Simulation summary

## initially bare α-Al2O3(1-102), after replacing 0.8 O per nm² by 2 F each, reaction O(surface) + F2(g) → 2 F(surface) + 1/2 O2(g), 1.22 nm² cell
rev-vdW-DF2//r²SCAN+rVV10 results
remark: not checked against measurements
coverage-averaged reaction energy, 0 → this coverage: -4.97 eV

## bare Ir(100) following chlorine adsorption, 6.8 × 10¹⁴ cm⁻² Cl added, reaction 1/2 Cl2(g) → Cl(surface), lateral cell area of 1.18 nm²
RPBE//r²SCAN+rVV10 results
remark: r2SCAN+rVV10 missed its lab check
coverage-averaged reaction energy, 0 → this coverage: -1.54 eV
mean reaction energy between 3.4 nm⁻² and this coverage: -1.48 eV

## formerly bare ZrN(100) after exchanging 9.5 N per nm² for F at 3 F per N, reaction N(surface) + 3/2 F2(g) → 3 F(surface) + 1/2 N2(g), lateral cell area of 0.84 nm²
r²SCAN+rVV10 results
remark: not checked against measurements; a rebuilt layer, which a real surface needn't reach; its electronic state is in doubt
coverage-averaged reaction energy, 0 → this coverage: -11.49 eV

## initially bare Ru(10-10), after adsorbing 6.5 Cl per nm², reaction HCl(g) → Cl(surface) + 1/2 H2(g), 0.92 nm² cell
RPBE//r²SCAN+rVV10 results
remark: r2SCAN+rVV10 missed its lab check; r2SCAN+rVV10's magnetism here may be an artefact
coverage-averaged reaction energy, 0 → this coverage: -1.03 eV

## bare anatase TiO2(001) after chlorine-for-oxygen substitution (7.0 O nm⁻² replaced, Cl:O exchange ratio 2:1), reaction O(surface) + 2 HCl(g) → 2 Cl(surface) + H2O(g), lateral cell area of 1.28 nm²
r²SCAN+rVV10 results
remark: not checked against measurements; a rebuilt layer, which a real surface needn't reach; the starting surface has a lower form
coverage-averaged reaction energy, 0 → this coverage: -0.93 eV
mean reaction energy between 5.5 nm⁻² and this coverage: -0.15 eV

## dimerized Ge(100)-(2×1) surface with one H per dimer atom, after 1.6 O/nm² are adsorbed, reaction O(g) → O(surface), lateral cell area of 1.28 nm²
r²SCAN+rVV10 results
remark: this method missed its lab check on metals; a rebuilt layer, which a real surface needn't reach
coverage-averaged reaction energy, 0 → this coverage: -5.46 eV

## diamond(100)-(2×1), with one H on each dimer atom, after adsorbing 2.0 O per nm², reaction O(g) → O(surface), lateral cell area of 1.01 nm²
r²SCAN+rVV10 results
remark: this method missed its lab check on metals; a rebuilt layer, which a real surface needn't reach
coverage-averaged reaction energy, 0 → this coverage: -4.62 eV

## F adsorbed on clean GaAs(110), coverage 3.0 nm⁻², reaction 1/2 F2(g) → F(surface), lateral cell area of 1.35 nm²
HSE06//r²SCAN+rVV10 results
remark: r2SCAN+rVV10 missed its lab check on metals; a rebuilt layer, which a real surface needn't reach
coverage-averaged reaction energy, 0 → this coverage: -3.48 eV
mean reaction energy between 1.5 nm⁻² and this coverage: -3.89 eV

## F-terminated Si(111) (one F per top Si atom) with 6.9 F per nm² additionally adsorbed, reaction 1/2 F2(g) → F(surface), lateral cell area of 1.15 nm²
r²SCAN+rVV10 results
remark: this method missed its lab check on metals; a rebuilt layer, which a real surface needn't reach
coverage-averaged reaction energy, 0 → this coverage: -3.96 eV
mean reaction energy between 5.2 nm⁻² and this coverage: -4.07 eV

## hexagonal 4H-SiC(11-20), initially bare, with Cl adsorbed at 7.5 per nm², reaction HCl(g) → Cl(surface) + 1/2 H2(g), lateral cell area of 1.07 nm²
HSE06//r²SCAN+rVV10 results
remark: r2SCAN+rVV10 missed its lab check on metals
coverage-averaged reaction energy, 0 → this coverage: -1.08 eV

## initially bare hexagonal La2O3(0001) after adsorption of 3.3 HBr per nm², reaction HBr(g) → HBr(surface, split or whole), lateral cell area of 1.20 nm²
RPBE//r²SCAN+rVV10 results
remark: not checked against measurements; a rebuilt layer, which a real surface needn't reach
coverage-averaged reaction energy, 0 → this coverage: -1.64 eV
mean reaction energy between 1.7 nm⁻² and this coverage: -1.89 eV

## hydroxylated monoclinic ZrO2(001), with 7.5 bridging OH per nm², after replacing 7.5 OH per nm² by F, reaction OH(surface) + HF(g) → F(surface) + H2O(g), 1.07 nm² cell
RPBE//r²SCAN+rVV10 results
remark: not checked against measurements
coverage-averaged reaction energy, 0 → this coverage: -0.52 eV
mean reaction energy between 5.6 nm⁻² and this coverage: -0.47 eV